Task: estimate the r²SCAN+rVV10 result for AcBr3 (P63/m).
Answer: magnetic moment 0.00 μB/atom

Task: estimate the r²SCAN+U result for Na4NiOF4 (R-3m).
Answer: magnetic moment 0.00 μB/atom

Task: estimate the DFT-r2SCAN result for BiPtK (P2_13).
Answer: magnetic moment 0.00 μB/atom

Task: estimate the DFT-r2SCAN result for Pt5Gd (F-43m) (remark: the magnetic order is undecided).
Answer: magnetic moment 1.19 μB/atom

Q: What does r²SCAN+rVV10 give for RbTaO3 (Pm-3m)?
A: The magnetic moment is 0.00 μB/atom.

Q: What does r²SCANh give for SrBaO2 (P4/mmm)?
A: The magnetic moment is 0.00 μB/atom.

Q: What does DFT-PBE give for half-Heusler MgLiP?
A: The magnetic moment is 0.00 μB/atom.

Task: estimate the DFT-r2SCAN result for AlTi3O (Pm-3m).
Answer: magnetic moment 0.28 μB/atom